DFT results

## cubic CuZn7 intermetallic (Fm-3m, #225)
r2SCAN results
ratio of the two largest principal plasma energies (smaller/larger): 1
flat-surface absorptance averaged over the solar spectrum: 13 %
visible light transmission (VLT) at 10 nm film thickness: 18 %
−ε1/ε2 at 633 nm: 2.53
reflectance at 633 nm: 89 %
polarised reflectance contrast ΔR at 633 nm: 0 points

## AsTe3 (R-3m)
Meep, on r2SCAN+rVV10 results
image contrast of the mask's dense lines: 99.9 %
two-pitch best-focus delta of the mask: 17.0 nm

## cubic yttrium indium nitride (Y3InN) (Pm-3m, #221)
r2SCAN with the coupling to phonons results
electronic heat capacity coefficient calculated with r2SCAN, after any correction for spin-orbit interaction: 5.65 mJ/(mol K²)

## tetragonal Ga2SiTe (I-42d, #122)
r2SCAN+rVV10 results
elastic shear modulus: 36 GPa
Young's modulus E: 89 GPa